Calculated properties

| crystal | functional | calculated energy gap [eV] |
|---|---|---|
| GaCsS2-mC16 | HSE06 | 4.30 |